Q: What does ωB97M-V//PBE0-D3(BJ) give for the gas-phase reaction P(NMe2)3 + H2O → P(NMe2)2(OH) + HNMe2 (remark: not checked against measurements; the barrier from the reactants' complex may be much higher)?
A: The enthalpy of activation at 298 K (one step, relative to separated reactants) is 121.5 kJ mol⁻¹, the activation Gibbs energy ΔG‡ at 298 K and 1 bar for a single step, with separated reactants as the zero of energy is 171 kJ mol⁻¹, the activation Gibbs energy ΔG‡ at 500 K and 1 bar for a single step, with separated reactants as the zero of energy is 204 kJ mol⁻¹ and the activation Gibbs energy ΔG‡ at 700 K and 1 bar for a single step, with separated reactants as the zero of energy is 237 kJ mol⁻¹.

Task: estimate the PBE0-D3(BJ)//ωB97X-D3(BJ) (ωB97X-V for some structures) result for the gas-phase reaction of Ru(C6H6) with H2O giving the oxidative-addition product RuH(C6H6)(OH) (remark: the same calculation in ωB97M-V missed its lab check on activation energies).
Answer: enthalpy of activation at 298 K (singlet pathway, from separated reactants) 24.9 kJ mol⁻¹

Task: estimate the ωB97M-V//PBE0-D3(BJ) result for the gas-phase reaction SiH3(NC4H8) → SiH2 + pyrrolidine (NC4H8: pyrrolidino) (remark: not checked against measurements).
Answer: ΔH^‡(298 K), single step 276.1 kJ mol⁻¹, Gibbs free energy of activation at 298 K and 1 bar (one step) 276 kJ mol⁻¹, Gibbs free energy of activation at 500 K and 1 bar (one step) 275 kJ mol⁻¹ and Gibbs free energy of activation at 700 K and 1 bar (one step) 274 kJ mol⁻¹

Q: What does PW6B95-D3(BJ)//ωB97X-D3(BJ) give for the gas-phase formation of SiBr3I and HBr from SiBr4 and HI by protonolysis (remark: the same calculation in ωB97M-V missed its lab check on activation energies)?
A: The enthalpy of activation at 298 K (singlet pathway, from separated reactants) is 161.5 kJ mol⁻¹.

Q: What does ωB97M-V//PBE0-D3(BJ) give for the gas-phase reaction BiH2(NEt2) → BiH2(NHEt) + C2H4 (remark: not checked against measurements)?
A: The ΔH^‡(298 K), single step is 249.1 kJ mol⁻¹, the Gibbs free energy of activation at 298 K and 1 bar (one step) is 249 kJ mol⁻¹, the Gibbs free energy of activation at 500 K and 1 bar (one step) is 249 kJ mol⁻¹ and the Gibbs free energy of activation at 700 K and 1 bar (one step) is 249 kJ mol⁻¹.

Task: estimate the PBE0-D3(BJ)//ωB97X-D3(BJ) result for the gas-phase abstraction Ru(dmbd)(CO)3 + OH → Ru(CH3C(CH2)C(CH2)CH2)(CO)3 + H2O (dmbd: 2,3-dimethylbutadiene) (remark: the same calculation in ωB97M-V missed its lab check on activation energies).
Answer: activation enthalpy at 298 K relative to the separated reactants on the doublet surface -17.4 kJ mol⁻¹

Q: What does ωB97M-V//ωB97X-D3(BJ) give for the exchange reaction WCl6(g) + Si2H6(g) → WHCl5(g) + SiH3SiH2Cl(g) (remark: not checked against measurements; part of the path wasn't followed, so the barrier may be higher)?
A: The enthalpy of activation at 298 K (singlet pathway, from separated reactants) is 74.9 kJ mol⁻¹.

Q: What does r2SCAN-D4//ωB97X-D3(BJ) give for the gas-phase reaction MoCl5 + Si(OH)(OSiH3)3 → Mo(OSi(OSiH3)3)Cl4 + HCl (second reactant: a molecular model of a lone silanol; surface modeled: silica) (remark: not checked against measurements)?
A: The activation enthalpy at 298 K relative to the separated reactants on the doublet surface is -10.7 kJ mol⁻¹.

Q: What does r2SCAN-D4//PBE0-D3(BJ) give for the gas-phase reaction P(NiPr2)3 → P(NHiPr)(NiPr2)2 + propene (remark: not checked against measurements)?
A: The ΔH^‡(298 K), single step is 256.9 kJ mol⁻¹.

Q: What does PW6B95-D3(BJ)//ωB97X-D3(BJ) give for the gas-phase reaction Hf(CH3O)3Cp + Si(OH)(CH3)(OSiH3)2 → Hf(OSi(CH3)(OSiH3)2)(CH3O)3 + CpH (second reactant: a molecular model of a silanol beside a methyl; surface modeled: a low-k organosilicate) (remark: not checked against measurements; another of the model's groups binds in the highest saddle, which may lie too low)?
A: The enthalpy of activation at 298 K (singlet pathway, from separated reactants) is 18.3 kJ mol⁻¹.

Task: estimate the ωB97M(2)//PBE0-D3(BJ) result for the gas-phase reaction SiH3(OtBu) → SiH3(OH) + Me2C=CH2 (remark: not checked against measurements).
Answer: ΔH^‡(298 K), single step 234.9 kJ mol⁻¹

Task: estimate the PBE0-D3(BJ)//ωB97X-D3(BJ) result for the exchange reaction SiH2Cl2(g) + AlH3(g) → SiH3Cl(g) + AlH2Cl(g) (remark: not checked against measurements).
Answer: enthalpy of activation at 298 K (singlet pathway, from separated reactants) -12.7 kJ mol⁻¹

Q: What does r2SCAN-D4//PBE0-D3(BJ) give for the gas-phase reaction GeI4 + HF → GeFI3 + HI (remark: not checked against measurements; the barrier from the reactants' complex may be much higher)?
A: The enthalpy of activation at 298 K (one step, relative to separated reactants) is 105.8 kJ mol⁻¹.

Task: estimate the r2SCAN-D4//PBE0-D3(BJ) result for the gas-phase reaction HfCp2(OiPr)2 → HfCp2(OH)(OiPr) + propene (remark: not checked against measurements).
Answer: ΔH^‡(298 K), single step 244.5 kJ mol⁻¹

Q: What does PBE0-D3(BJ) give for the gas-phase reaction As(OiPr)3 → AsH(OiPr)2 + Me2CO (remark: not checked against measurements)?
A: The ΔH^‡(298 K), single step is 190.0 kJ mol⁻¹ and the Δ‡S (one step, 298 K, 1 bar) is -10 J/(mol K).

Task: estimate the ωB97M-V//ωB97X-D3(BJ) result for the gas-phase reaction CoCp(CO) + B(OH)(OSiH3)2 → CoH(OB(OSiH3)2)Cp(CO) (second reactant: a molecular model of boron's hydroxyl; surface modeled: silica) (remark: not checked against measurements).
Answer: activation enthalpy at 298 K relative to the separated reactants on the triplet surface 124.1 kJ mol⁻¹

Q: What does ωB97M(2)//PBE0-D3(BJ) give for the gas-phase reaction Hf(N(CH3)2)3Cp → Hf(CH3NCH2)(N(CH3)2)Cp + HN(CH3)2 (remark: the same calculation in ωB97M-V missed its lab check on main-group barriers; the saddle lies below the separated products)?
A: The ΔH‡_298 (single step) is 136.6 kJ mol⁻¹.

Q: What does ωB97M-V//ωB97X-D3(BJ) give for the gas-phase formation of NbClF4 and HF from NbF5 and HCl by protonolysis (remark: this method missed its lab check on activation energies; the saddle lies below the separated products)?
A: The enthalpy of activation at 298 K (singlet pathway, from separated reactants) is 25.7 kJ mol⁻¹.

Q: What does r2SCAN-D4//PBE0-D3(BJ) give for the gas-phase reaction ZrCp(OtBu)3 → ZrCp(OH)(OtBu)2 + Me2C=CH2 (remark: not checked against measurements)?
A: The ΔH^‡(298 K), single step is 224.1 kJ mol⁻¹.

Task: estimate the PBE0-D3(BJ)//ωB97X-D3(BJ) result for the homogeneous gas reaction BBr3 + SiCl3 → BBr2 + SiBrCl3 (abstraction route) (remark: the same calculation in ωB97M-V missed its lab check on activation energies).
Answer: activation enthalpy at 298 K relative to the separated reactants on the doublet surface 34.7 kJ mol⁻¹

Task: estimate the PBE0-D3(BJ) result for the gas-phase reaction Sb(NEt2)3 → Sb(NHEt)(NEt2)2 + C2H4 (remark: not checked against measurements).
Answer: ΔH^‡(298 K), single step 251.5 kJ mol⁻¹ and Δ‡S (one step, 298 K, 1 bar) -3 J/(mol K)

Task: estimate the CCSD(T)//PBE0-D3(BJ) result for the gas-phase reaction GaH2(NHMe) → GaH + MeNH2 (remark: not checked against measurements).
Answer: ΔH^‡(298 K), single step 251.6 kJ mol⁻¹

Q: What does r2SCAN-D4//ωB97X-D3(BJ) give for the exchange reaction SiHCl3(g) + SiH2Cl2(g) → SiCl4(g) + SiH3Cl(g) (remark: not checked against measurements)?
A: The enthalpy of activation at 298 K (singlet pathway, from separated reactants) is 175.3 kJ mol⁻¹.

Q: What does r2SCAN-D4//ωB97X-D3(BJ) give for the exchange reaction In(CH3)3(g) + SiH(CH3)3(g) → InH(CH3)2(g) + Si(CH3)4(g) (remark: not checked against measurements)?
A: The enthalpy of activation at 298 K (singlet pathway, from separated reactants) is 119.9 kJ mol⁻¹.